Computed values

At the HSE06 hybrid DFT level, Ti$_2$IrPtNi$_2$Al$_2$ (#115) shows a formation energy of -0.9 eV/atom.

According to DFT (PBEsol), the Eu-Mg-Zn-Al compound Eu$_2$MgZnAl$_6$ (#21) (biaxially strained by +3% in the (100) plane) (remark: doubtful) has a D(E) averaged from about 0.2 eV below to about 0.2 eV above E$_F$ of 0.801 states/eV per atom.

According to DFT-LDA, the Sr-Cu compound Sr$_5$Cu (#123) has a mean atomic volume of 38 Å³ per atom.

According to DFT (PBEsol), the Re-Fe-Ni-Pd compound Re$_3$Fe$_7$Ni$_2$Pd$_2$ (#99) (fixed Mn$_3$Fe$_7$Ni$_2$Pd$_2$ cell) has a net spin moment of 1.0 μB per atom.

According to HSE06 hybrid DFT, In5GaP3As3 (Cm) has a calculated energy gap of 1.0 eV.

At the PBEsol+D3(BJ) level, BaBiSbO$_6$ (#149) (fixed BaBiAsO$_6$ cell) shows an effective mass of electrons of 0.50 mₑ.

According to SOGGA11, rock-salt YTe (Fm-3m) has a D(E) averaged from about 0.2 eV below to about 0.2 eV above E$_F$ of 0.567 states/eV per atom and a ⟨v$_F$⟩ of 8.122 10⁵ m/s.

According to HSE06 hybrid DFT, Hg$_6$S$_2$SeTe$_3$ (#156) has a calculated energy gap of 0.0 eV.